Simulation summary

According to SevenNet-l3i5 (machine-learned potential), Ba2SrCa (R3m) has a second-order elastic constant C44 of 6.13 GPa, an isotropic Poisson ratio (VRH) of 0.234, a longitudinal wave velocity of the polycrystalline aggregate of 2.390 km s⁻¹, a speed of sound (shear waves, polycrystal) of 1.408 km s⁻¹ and a Debye temperature (elastic) of 121.2 K. At the r2SCAN level, Pb2Sn3HgTe6 (P-1) shows a lattice constant a of 4.497 Å, a cell parameter along the b axis of 8.975 Å and a lattice parameter c of 10.17 Å. According to r2SCAN, orthorhombic ZrNiSi₂ (Cmcm) has a D(E) averaged from about 0.2 eV below to about 0.2 eV above EF of 0.185 states/eV per atom. At the PBEsol level, orthorhombic CsClF₂ (Pnnm) shows a bulk modulus K of 12 GPa. At the PBEsol level, rhombohedral Sn₂Te₃ (R-3m) (remark: doubtful: it includes the strain energy of another functional's geometry) shows a formation energy per atom of -0.21 eV/atom. At the PBEsol level, monoclinic TlZnCl₃ (Cc) shows a calculated maximum bandgap in the neighbourhood of the Fermi energy of 4.079 eV and a calculated HOMO-LUMO energy gap ΔEHL of 4.079 eV. According to HSE06, the (101) surface of VPt4 (I4/m) (9.8 Å film) has a calculated band gap of 0.00 eV. At the optPBE-vdW level, the (101) surface plane of tetragonal GdPdSb₂ (P4/nmm) (8.0 Å slab) shows a D(E) averaged from about 0.2 eV below to about 0.2 eV above EF of 0.795 states/eV per atom, a spin polarization near EF of -28.13 % and a largest local magnetic moment (spin contribution) of 6.716 Bohr magnetons. According to PBEsol, a substitutional Ge impurity at the In site in tetragonal ordered In₀.₂Al₀.₈P (I-4m2) (site fraction 1/5) has a substitution energy of 1.06 eV. At the r2SCAN level, the (110) surface of Rb4Hg2O (C2/m) (4.1 Å film) shows a D(E) averaged from about 0.2 eV below to about 0.2 eV above EF of 0.661 states/eV per atom. At the PBEsol level, a (100)-oriented slab of AgZnVO₄ (thickness ≈ 8 Å, S substituted for the outermost O) shows an E_vac − E_VBM of 6.43 eV. According to r2SCAN, a substitutional B impurity at the C site (5-fold site) in rhombohedral Ti₂Al₂Hf₂C₅ (R-3m) (site fraction 1/15) has a D(E) averaged from about 0.4 eV below to about 0.4 eV above EF of 0.180 states/eV per atom.